With r2SCAN meta-GGA, we obtain for a randomly substituted solid solution of Gd2Si0.375Ge0.625O5 (P21/c, No. 14) an average volume per atom of 13.4 Å^3/atom.

Calculations on PtNiCa2O6 (C2/m, No. 12) with r2SCAN meta-GGA yield an average volume per atom of 10.9 Å^3/atom.

Calculations on a random alloy of La0.25Gd1.75O3 (Ia-3) with r2SCAN meta-GGA yield an average volume per atom of 16.1 Å^3/atom.

With r2SCAN meta-GGA, we obtain for a randomly substituted solid solution of Zn0.75Ni0.25O (P63mc, No. 186) an average volume per atom of 11.7 Å^3/atom.

Calculations on a randomly substituted solid solution of V1.25Ga0.75O3 (C2/c, No. 15) with r²SCAN+U yield an average volume per atom of 10.0 Å^3/atom.

Calculations on a random alloy of Y0.733Ba0.267Si (Cmcm) with r2SCAN meta-GGA yield an average volume per atom of 24.0 Å^3/atom.

Calculations on a random alloy of Hf0.111Zr0.889Se2 (P-3m1) with r²SCAN+rVV10 yield an average volume per atom of 25.6 Å^3/atom.

With r2SCAN meta-GGA, we obtain for a randomly substituted solid solution of La3Ta0.2Sb0.8O7 (Cmcm, No. 63) an average volume per atom of 15.0 Å^3/atom.

Calculations on a random alloy of Ca0.125Sr0.875V4O9 (P4/n) with r²SCAN+U yield an average volume per atom of 13.1 Å^3/atom.

With r²SCAN+rVV10, we obtain for HgAsCl3 (P21/c, No. 14) an average volume per atom of 28.5 Å^3/atom.

Calculations on a random alloy of Co0.5Fe1.5MnAl (Fm-3m) with r2SCAN meta-GGA (remark: The cell didn't keep the structure that is given, since it was strained by 9%, so its values are those of a distorted form) yield an average volume per atom of 12.5 Å^3/atom.

Calculations on a random alloy of Mg0.5Mn0.5V2O4 (I41/a) with r²SCAN+U yield an average volume per atom of 10.9 Å^3/atom.

With r2SCAN meta-GGA, we obtain for Ti8N5 (P-4m2, No. 115) an average volume per atom of 11.5 Å^3/atom.

Calculations on BaCu(PO4)F (P212121) with r2SCAN meta-GGA yield an average volume per atom of 13.0 Å^3/atom.

Calculations on a random alloy of AgIn0.5Rh0.5O2 (R-3m) with r2SCAN meta-GGA yield an average volume per atom of 13.7 Å^3/atom.

Calculations on hexagonal GaYO3 (P63cm, No. 185) with r2SCAN meta-GGA yield an average volume per atom of 12.3 Å^3/atom.

With r²SCAN+U, we obtain for ZnMn3O7 (R-3) an average volume per atom of 10.7 Å^3/atom.

Calculations on GaIrBa (P4/nmm, No. 129) with r²SCAN+rVV10 yield an average volume per atom of 26.1 Å^3/atom.

Calculations on a randomly substituted solid solution of Mg1.857Ni0.143Si (Fm-3m, No. 225) with r2SCAN meta-GGA yield an average volume per atom of 20.5 Å^3/atom.

With r2SCAN meta-GGA, we obtain for a randomly substituted solid solution of Cu3AsS3Se (I-42m, No. 121) an average volume per atom of 18.9 Å^3/atom.

With r²SCAN+rVV10, we obtain for Nb2S9 (P-1, No. 2) an average volume per atom of 22.4 Å^3/atom.

With r2SCAN meta-GGA, we obtain for a randomly substituted solid solution of Sc3.875As0.125C3 (I-43d, No. 220) an average volume per atom of 13.3 Å^3/atom.

With r2SCAN meta-GGA, we obtain for a randomly substituted solid solution of La0.1Y0.9NbO4 (C2/c, No. 15) an average volume per atom of 12.5 Å^3/atom.

With r2SCAN meta-GGA, we obtain for a randomly substituted solid solution of Cu2ZnGeS3.583Se0.417 (I-42m, No. 121) an average volume per atom of 18.8 Å^3/atom.